DFT results

Task: estimate the RPBE result for a single Mn adatom at an A step (with a square microfacet) of Ir(111).
Answer: energy at the lower step edge relative to the terrace -0.977 eV

Q: What does PBEsol give for a single Hf adatom at a close-packed step of Ag(100) (remark: the adatom is metastable, as it's lower once it enters or rearranges the surface)?
A: The energy at the lower step edge relative to the terrace is -0.690 eV.